Calculated properties

| Crystal | Symmetry | Case | experiment | Functional | Remark | Result |
|---|---|---|---|---|---|---|
| ordered Sr$_{2}$Sb$_{0.5}$As$_{0.5}$ | P4/mmm | - | - | r2SCAN-L | - | average DOS within approximately ±0.4 eV of the Fermi level 0.500 states/eV per atom |
| Co5InAl4 | P4/mmm | (101) surface, 8.4 Å film | - | GGA-PBEsol | - | vacuum work function 4.05 eV |
| Zn$_{3}$RhCa$_{3}$ | P$\bar{1}$ | Zr at the Ca position ($\mathrm{Zr_{Ca}}$) (8-fold site), 1 in 12 | - | r²SCAN | - | average DOS within approximately ±0.4 eV of the Fermi level 0.566 states/eV per atom |
| cubic Laves phase Co$_{2}$Nb | - | Zr at the Co position ($\mathrm{Zr_{Co}}$), 25% Zr | - | TM | - | average DOS within approximately ±0.4 eV of the Fermi level 1.222 states/eV per atom |
| CaScPt2Ga2 | P-3m1 | (11-20) surface, 4.4 Å film | - | HSE | doubtful: it includes the strain energy of another functional's geometry | surface energy σ 1.32 J/m^2 |
| SnGe$_{5}$Se$_{3}$S$_{3}$ | Cm | - | - | r²SCAN | doubtful: it includes the strain energy of another functional's geometry | ΔE$_{f}$ -0.18 eV atom⁻¹ |
| Pd5InGe | P4/mmm | Zn substituting for Pd (12-fold site), 1 in 20 | - | rev-vdW-DF2 | - | average DOS within approximately ±0.4 eV of the Fermi level 0.254 states/eV per atom |
| AgBa$_{2}$O$_{3}$ | Immm | Cl at the O position ($\mathrm{Cl_{O}}$) (next to 2 Ag), 1 in 15 | - | r2SCAN+D3(BJ) | - | average DOS within approximately ±0.4 eV of the Fermi level 0.081 states/eV per atom |
| LuCuO2 | R-3m | - | - | MS1 | doubtful: it includes the strain energy of another functional's geometry | ΔE$_{f}$ -2.42 eV atom⁻¹ |
| CdTlNaTe$_{2}$ | C2/m | Li at the Cd position ($\mathrm{Li_{Cd}}$), 1 in 6 | - | HSE | doubtful: it includes the strain energy of another functional's geometry | substitution energy E$_{sub}$ 0.04 eV |
| Hg$_{4}$MgSeTe$_{4}$ | Imm2 | (010) facet, 9.1 Å film | - | r²SCAN | - | electron affinity 4.40 eV |
| Ta$_{2}$O$_{5}$ | Pmmn | Al at the Ta position ($\mathrm{Al_{Ta}}$), 12.5% Al | undoped Ta2O5 (orthorhombic): band gap = 4.1 eV | HSEsol | doubtful: the moment doesn't fit the electron count, so bands are partly filled on this k-mesh | theoretical max. energy gap near E$_{F}$ 2.091 eV; theoretical occupied-unoccupied gap 0.000 eV; M$_{tot}$ per cell 1.5 μB; highest spin magnetic moment among all atomic sites 1.050 μB |
| Pt$_{14}$FeMo | P4/mmm | neutral Pt vacancy ($\mathrm{V_{Pt}}$) (site 4 of 5), 32-atom cell, from the pure elements | - | r²SCAN | - | formation enthalpy 1.17 eV |
| ordered Ge$_{0.375}$Si$_{0.625}$ | I$\bar{4}$2m | neutral Si vacancy ($\mathrm{V_{Si}}$) (next to 3 Ge and 1 Si), 64-atom cell | - | GGA-PBEsol | doubtful | M$_{tot}$ per cell 0.179 μB; highest spin magnetic moment among all atomic sites 0.025 μB |
| Sc$_{3}$GeTe$_{2}$ | Fddd | - | - | GGA-PBEsol | - | K$_{0}$ 73 GPa |
| RuMnNbTi | F$\bar{4}$3m | - | - | GGA-PBEsol | - | K$_{0}$ 235 GPa |
| LuSeO$_{3}$F | P2$_{1}$/m | (010) facet, 6.9 Å film | - | r2SCAN+D4 | doubtful: it includes the strain energy of another functional's geometry | surface energy σ 0.56 J/m^2 |
| FeTaGe | P$\bar{6}$2m | (10$\bar{1}$0) facet, 21.4 Å film | - | r²SCAN | doubtful | vacuum work function 4.19 eV |
| HfZr2Ru3 | P4/mmm | Nb substituting for Hf, 1 in 4 | - | GGA-PBEsol | - | substitution energy E$_{sub}$ 1.21 eV |
| ZnMg$_{5}$ | R32 | - | - | MS1 | doubtful: it includes the strain energy of another functional's geometry | ΔE$_{f}$ -0.01 eV atom⁻¹ |
| PtIrSi$_{4}$ | Fddd | Sb at the Si position ($\mathrm{Sb_{Si}}$), 1 in 16 | - | r²SCAN | - | a-axis length 8.161 Å; length of lattice vector b 8.217 Å; unit-cell edge length c 11.49 Å; mean distance between the dopant and its 10 nearest neighbours 2.817 Å; atomic volume change ΔΩ/Ω$_{0}$ 3.075 % |
| AlMn | P4/mmm | (101) facet, 12.8 Å film | - | HISS | doubtful: it includes the strain energy of another functional's geometry | surface energy σ 1.11 J/m^2 |
| Al2S2Se | I41md | - | - | PET-MAD-S 1.6 (machine-learned potential) | - | C$_{44}$ 23.50 GPa; VRH Poisson's ratio 0.212; isotropic aggregate V$_{P}$ 4.815 km s⁻¹; S-wave velocity of the polycrystalline material 2.909 km s⁻¹; Debye temperature (elastic) 329.3 K |
| Pt$_{2}$MoSi$_{2}$Ge | Pmc2$_{1}$ | (010) facet, 9.3 Å film | - | r²SCAN | - | vacuum work function 4.18 eV |
| NbCo2Al3 | P4/mmm | Zn substituting for Al (8-fold site), 1 in 12 | - | r2SCAN+rVV10 | - | substitution energy E$_{sub}$ 1.10 eV |
| AgIn$_{4}$Ni | P4/mmm | - | - | PET-OMat-S (machine-learned potential) | - | mean atomic volume 21.4 Å3/atom |
| Bi$_{3}$SbV$_{4}$O$_{16}$ | P2 | - | - | HSE | doubtful: the cell and its end members may not have kept one structure | energy relative to the composition-weighted average of BiVO$_{4}$ and SbVO$_{4}$ in their Pbcn forms 1.444 meV per atom |
| V$_{3}$Ag$_{2}$S$_{6}$Se | P31m | neutral Se on the Ag site ($\mathrm{Se_{Ag}}$), 36-atom cell | - | GGA-PBEsol | doubtful: the cells may differ in a second way, such as a distortion that only some of them made, so their differences needn't come from the stated change | average DOS within approximately ±0.4 eV of the Fermi level 0.437 states/eV per atom |
| PtSn$_{2}$TaSe$_{8}$ | Pm | 2D form, 1 layer | - | HISS+SOC | - | theoretical energy band gap 0.00 eV |
| Mo7CrN8 | P3m1 | F substituting for N (site 4 of 4), 12.5% F | - | AM05 | - | average DOS within approximately ±0.4 eV of the Fermi level 0.464 states/eV per atom |
| GaCa$_{5}$ | P4/mmm | (110) facet, 5.3 Å film | - | vdW-DF3-opt2 | doubtful: it includes the strain energy of another functional's geometry | surface energy σ 0.58 J/m^2 |
| ZrHfSeTe$_{3}$ | Cm | I at the Te position ($\mathrm{I_{Te}}$) (site 2 of 3), 1 in 18 | - | mBEEF | doubtful: it includes the strain energy of another functional's geometry | substitution energy E$_{sub}$ -0.13 eV |